First-principles data

Bi2TaNbO8 (P-1), 2 + 2 superlattice / r2SCAN / density 8.524 g/cm3 / mean nearest-neighbour (NN) spacing 2.003 Å / lattice parameter along the a axis 5.273 Å / unit cell dimension b 5.652 Å / c-axis lattice parameter 10.78 Å / average distance from Ta to its 6 nearest neighbors 2.013 Å
ordered IrSn<sub>0.5</sub>Ge<sub>0.5</sub> (P-6m2, hexagonal), 1 + 1 superlattice / r2SCAN / density 13.36 g/cm3 / mean nearest-neighbour (NN) spacing 2.600 Å / lattice parameter along the a axis 3.833 Å / c-axis lattice parameter 5.623 Å / average distance from Sn to its 6 nearest neighbors 2.667 Å / average distance from Ge to its 6 nearest neighbors 2.578 Å
CaCoAuSiGe (Imm2, orthorhombic), 3 + 3 superlattice / PBEsol / density 7.692 g/cm3 / mean nearest-neighbour (NN) spacing 2.568 Å / lattice parameter along the a axis 4.080 Å / unit cell dimension b 4.096 Å / c-axis lattice parameter 30.75 Å / average distance from Si to its 5 nearest neighbors 2.411 Å
ordered ScHf<sub>2</sub>As<sub>0.5</sub>P<sub>0.5</sub> (C2/m, monoclinic), 2 + 2 superlattice / r2SCAN / density 9.440 g/cm3 / mean nearest-neighbour (NN) spacing 2.714 Å / lattice parameter along the a axis 10.66 Å / unit cell dimension b 3.537 Å / c-axis lattice parameter 16.97 Å / conventional unit cell angle β 90.14 deg